First-principles data

BaAuNiSn$_{2}$ intermetallic in P4/nmm, No. 129, (100) face, 9.4 Å film by SCAN+rVV10 (remark: doubtful) → density of states within about 0.2 eV of the Fermi level 0.703 states/eV per atom